DFT results

r²SCAN+rVV10 predicts that the band of the rock of SiH3 bonded to Si (2 modes per cell) at the reacting site after the step Si2H6(g) → Si2H5* + H* (at the two atoms of one dimer (bare Si and bare Si)) on otherwise H-covered Si(001)-2×1 (2.4 nm² cell) (remark: not checked against measurements; this method's intensities are noisy on Si and Ge, and weak ones by twofold or more; the product may have lower forms) has an infrared band strength per cell for out-of-plane polarisation of 10 km/mol.
DFT (PBEsol) gives the band of the rock of CH3 bonded to Si (the lower in wavenumber of 2 such; 2 modes per cell) on amorphous SiO2 with 4.1 Si-CH3 per nm² (1.5 nm² per periodic cell) (remark: not checked against measurements; one small patch, and a learned potential made the glass) an infrared band strength per cell for out-of-plane polarisation of 0.5 km/mol.